Calculated properties

Na2AlGaS4 (I-4) by HSE06 → average volume per atom 22.8 Å^3/atom
tetragonal ZnAuMg<sub>2</sub>Ba (I4mm, tetragonal) by r²SCAN → average volume per atom 25.5 Å^3/atom
tetragonal SnZn<sub>2</sub>Ti (P4/mmm, tetragonal) by LAK → average volume per atom 17.4 Å^3/atom
trigonal In<sub>3</sub>PtPd<sub>2</sub> (P-3m1, trigonal) by PET-OMAD-S (machine-learned potential) → average volume per atom 17.2 Å^3/atom